Computed values

According to r²SCANh, PbGeF₈ (#12) has a calculated band gap of 4.50 eV.
According to AFQMC on cohesion (with the RPA's size correction), PbCdTeO₆ (#149) has a cohesive energy by AFQMC of 3.73 eV per atom and a share of the cohesive energy that comes from correlation of 61 %.
At the r²SCAN+U level, MoBr3 (P63/mcm) shows a formation energy of -0.88 eV per atom. Experiment gives MoBr3 (phase not stated) a formation enthalpy of -284 kJ/mol (298 K).
At the r²SCAN+rVV10 level, Mn2SbI (P-6m2) shows a formation energy of -0.24 eV per atom.
According to PBE, Ti2Co2GeSb (I-42d) has a density of 6.99 g/cm³, an energy above competing phases of 81 meV/atom, a cohesive energy of 5.06 eV/atom and a states at Fermi level of 1.48 per eV per atom.
At the r²SCAN+U+rVV10 level, orthorhombic gadolinium manganite shows a calculated least direct gap of 0.40 eV.
According to r²SCAN+U, Na₂Fe(CO₃)₂ (#2) has a density of 3.15 g/cm³ and an energy above competing phases of 0 meV/atom.
According to HSE06, Cs2TcBr5 (P4/mmm) has a calculated band gap of 1.91 eV.
At the r²SCAN level, hexagonal PtSn shows a density of 12.84 g/cm³, an energy above competing phases of -103 meV/atom, a cohesive energy of 5.08 eV/atom and a states at Fermi level of 0.34 per eV per atom. In experiments on it, the density is 13.18 g/cm³ (niggliite, nickeline group).
At the HSEsol level, ordered NaBeAs₀.₅P₀.₅ (#51) shows a volume of 16.2 Å³ per atom.
According to HSEsol, magnesium polonide (#216) has a calculated band gap of 1.82 eV.
According to r²SCAN+rVV10, Cs₄SnTe₃ (#160) has a formation energy of -0.98 eV per atom.
At the r²SCAN level, SmPtSb (#186) shows a formation energy of -1.26 eV per atom.
At the rev-vdW-DF2 level, AuGaCl₄ (#2) shows a volume of 27.9 Å³ per atom.
At the DD-r²SCANH with spin-orbit coupling level, CaWO4 (I41/a) shows an excess of the least direct gap over the band gap by DD-r2SCANH of 0.00 eV.
At the r²SCAN+U+rVV10 level, V₃TeI₇ (#8) shows a formation energy of -0.52 eV per atom.
At the r²SCAN+U+rVV10 level, WN₂Cl₄ (#87) shows a density of 3.75 g/cm³ and an energy above competing phases of 104 meV/atom.
At the r²SCAN level, LaCrSe₃ (#62) shows a volume of 22.8 Å³ per atom.
According to r²SCAN+U+rVV10, Tl₂CuCoCl₆ (#36) has a net magnetic moment of 0.20 μB per atom.
According to r²SCAN, W₄MnFeB₄ (#127) has a formation energy of -0.41 eV per atom.
According to PBEsol+DMFT at 600 K, CsFeVSe₄ (#82) (double counting: following, kelvin: 600) has a magnetic ions' share of the states at the poorer edge of that gap of 16 %.
According to r²SCAN, Cs₂CuHgF₆ (#139) has a volume of 17.7 Å³ per atom.
At the r²SCAN+U+rVV10 level, Cs₃V₂Br₉ (#194) shows a formation energy of -1.55 eV per atom.
At the a fit to the RPA's screening (on r²SCAN's bands) level, CaZn₂P₂ (#164) shows an inverse range of the screening of 1.28 Å⁻¹.